Simulation summary

## BeCu2Se4Sn [I-4], Co interstitial (Co_i)
the study of a defect (r²SCAN, against HSE06's band edges) results
ΔHf of the defect at EF = E_VBM + Eg/2 in its most favorable growth limit: 1.82 eV
midgap interstitial formation energy E_form relative to the elemental phase: 1.79 eV

## BiLa3O6 [R-3], S interstitial (S_i)
the study of a defect (r²SCAN, against HSE06's band edges) results
ΔHf of the defect at EF = E_VBM + Eg/2 in its most favorable growth limit: 1.75 eV
midgap interstitial formation energy E_form relative to the elemental phase: 0.49 eV

## SrCa3Ti4O12 [Pm], interstitial F
the study of a defect (r²SCAN, against HSE06's band edges) results
ΔHf of the defect at EF = E_VBM + Eg/2 in its most favorable growth limit: 2.62 eV
mid-gap formation enthalpy ΔHf of the F interstitial (Δμ_F = 0 relative to the element): -0.70 eV

## Ag2HgSiTe4 [I-42m], Co on the Ag site (Co_Ag)
the study of a defect (r²SCAN+rVV10, against HSE06's band edges) results
ΔHf of the defect at EF = E_VBM + Eg/2 in its most favorable growth limit: 1.00 eV

## stannite Cu2HgS4Sn, Na interstitial (Na_i)
the study of a defect (r²SCAN, against HSE06's band edges) results
ΔHf of the defect at EF = E_VBM + Eg/2 in its most favorable growth limit: 1.61 eV
midgap interstitial formation energy E_form relative to the elemental phase: -0.51 eV

## magnesium nitride chloride (Mg2NCl) [R-3m], S on the Cl site (S_Cl)
the study of a defect (r²SCAN+rVV10, against HSE06's band edges, with one trapped carrier's self-interaction removed) results
ΔHf of the defect at EF = E_VBM + Eg/2 in its most favorable growth limit: 0.32 eV

## Be4SeTe3 [P-4m2], Sb on the Te site (Sb_Te)
the study of a defect (r²SCAN, against HSE06's band edges) results
ΔHf of the defect at EF = E_VBM + Eg/2 in its most favorable growth limit: 0.58 eV

## Ga3AlO6 [P-1], interstitial Zn
the study of a defect (r²SCAN, against HSE06's band edges, with one trapped carrier's self-interaction removed) results
ΔHf of the defect at EF = E_VBM + Eg/2 in its most favorable growth limit: 2.02 eV
midgap interstitial formation energy E_form relative to the elemental phase: 1.64 eV

## α-strontium metagermanate, C interstitial (C_i)
the study of a defect (r²SCAN, against HSE06's band edges) results
ΔHf of the defect at EF = E_VBM + Eg/2 in its most favorable growth limit: 3.71 eV
midgap interstitial formation energy E_form relative to the elemental phase: 3.71 eV

## Cd2MgTe3 [Cc], Hg interstitial (Hg_i)
the study of a defect (r²SCAN+rVV10, against HSE06's band edges) results
ΔHf of the defect at EF = E_VBM + Eg/2 in its most favorable growth limit: 1.34 eV
midgap interstitial formation energy E_form relative to the elemental phase: 1.34 eV

## CdCu2GeS3Se [Cm], H interstitial (H_i)
the study of a defect (r²SCAN, against HSE06's band edges) results
ΔHf of the defect at EF = E_VBM + Eg/2 in its most favorable growth limit: 1.59 eV

## Ca4GeN4 [P21/c], Fe interstitial (Fe_i)
the study of a defect (r²SCAN, against HSE06's band edges) results
ΔHf of the defect at EF = E_VBM + Eg/2 in its most favorable growth limit: 2.30 eV
midgap interstitial formation energy E_form relative to the elemental phase: 1.85 eV

## antiperovskite Ca3OSn [Pm-3m], B on the O site (B_O)
the study of a defect (r²SCAN, against HSE06's band edges) results
ΔHf of the defect at EF = E_VBM + Eg/2 in its most favorable growth limit: 2.85 eV

## La6O12W [R-3], Na interstitial (Na_i)
the study of a defect (r²SCAN, against HSE06's band edges, with one trapped carrier's self-interaction removed) results
ΔHf of the defect at EF = E_VBM + Eg/2 in its most favorable growth limit: -0.02 eV
mid-gap formation enthalpy ΔHf of the Na interstitial (Δμ_Na = 0 relative to the element): -0.74 eV

## Mg2CdSeS2 [Cmc21], Ag on Mg's site
the study of a defect (r²SCAN+rVV10, against HSE06's band edges, with one trapped carrier's self-interaction removed) results
ΔHf of the defect at EF = E_VBM + Eg/2 in its most favorable growth limit: 0.54 eV

## Ga2O5Sr2 [Pbca], Cd interstitial (Cd_i)
the study of a defect (r²SCAN, against HSE06's band edges) results
ΔHf of the defect at EF = E_VBM + Eg/2 in its most favorable growth limit: 2.02 eV
midgap interstitial formation energy E_form relative to the elemental phase: 2.02 eV

## O4WZn2 [C2/c], Te on the W site (Te_W)
the study of a defect (r²SCAN, against HSE06's band edges) results
ΔHf of the defect at EF = E_VBM + Eg/2 in its most favorable growth limit: 5.15 eV
E_form (lowest-energy defect site, midgap EF, growth conditions favouring the defect): 5.15 eV

## Bi2MoO6 [Aea2], Cd on the Bi site (Cd_Bi)
the study of a defect (r²SCAN, against HSE06's band edges) results
ΔHf of the defect at EF = E_VBM + Eg/2 in its most favorable growth limit: 0.88 eV

## BaBi2O6 [P-31m], F interstitial (F_i)
the study of a defect (r²SCAN, against HSE06's band edges) results
ΔHf of the defect at EF = E_VBM + Eg/2 in its most favorable growth limit: 1.47 eV
midgap interstitial formation energy E_form relative to the elemental phase: -1.55 eV

## SiB3 [Imma], Zn on Si's site
the study of a defect (r²SCAN, against HSE06's band edges) results
ΔHf of the defect at EF = E_VBM + Eg/2 in its most favorable growth limit: 1.55 eV

## O41Sr7Te12V4 [P-1], Ga on the Te site (Ga_Te)
the study of a defect (r²SCAN, against HSE06's band edges) results
ΔHf of the defect at EF = E_VBM + Eg/2 in its most favorable growth limit: 1.35 eV

## As2Bi4Se3 [P-3m1], vanadium on the Bi site
the study of a defect (r²SCAN+rVV10, against HSE06's band edges) results
ΔHf of the defect at EF = E_VBM + Eg/2 in its most favorable growth limit: 1.13 eV
E_form (lowest-energy defect site, midgap EF, growth conditions favouring the defect): 1.13 eV

## Hg2MgS3 [Imm2], Ni interstitial (Ni_i)
the study of a defect (r²SCAN+rVV10, against HSE06's band edges) results
ΔHf of the defect at EF = E_VBM + Eg/2 in its most favorable growth limit: 1.19 eV
midgap interstitial formation energy E_form relative to the elemental phase: 0.65 eV

## Ba3Bi3Sc [Cmce], Ca on the Sc site (Ca_Sc)
the study of a defect (r²SCAN+rVV10, against HSE06's band edges, with one trapped carrier's self-interaction removed) results
ΔHf of the defect at EF = E_VBM + Eg/2 in its most favorable growth limit: 0.68 eV